Rb₂₇Li₅Si₃₂ [P1]; HSE06; volume per atom: 34 Å³/atom
Ge₅Sb₂Te₅ [P3m1]; r2SCAN; volume per atom: 29 Å³/atom
SrCd₂As₂ [P6₃/mmc]; r2SCAN+rVV10; volume per atom: 26 Å³/atom
Li₄Fe₃CrO₈ [P4̄m2]; r2SCAN+U; volume per atom: 9 Å³/atom
Cs₈Fe₈SnSi₁₅O₄₈ [P1]; r2SCAN+U; volume per atom: 17 Å³/atom
Sc₁₂Co₂Ru₂IrSn [Immm]; r2SCAN; volume per atom: 20 Å³/atom
Sr₂HfGeO₆ [I4/m]; HSE06; volume per atom: 12 Å³/atom
Li₄Mg₅Ta₂O₁₂ [C2]; r2SCAN; volume per atom: 10 Å³/atom
PdZr₂AsTe₂ [R3m]; r2SCAN; volume per atom: 24 Å³/atom
ZrFe₂₄Ni₂₃ [Fmmm]; PBEsol; volume per atom: 11 Å³/atom
HgBe₂Se₃ [C222₁]; r2SCAN+rVV10; volume per atom: 20 Å³/atom
KGaSe₂ [I4/mcm]; HSE06; volume per atom: 27 Å³/atom
V₃Mo₃Te₂Se₁₀ [P31m]; r2SCAN; volume per atom: 23 Å³/atom
Li₂Ag₈Be₅Ge₄SiS₂₀ [I4̄]; HSE06; volume per atom: 19 Å³/atom
NpZrC2 [R-3m]; r2SCAN; volume per atom: 14 Å³/atom
LiCuZnAl [F4̄3m]; r2SCAN; volume per atom: 13 Å³/atom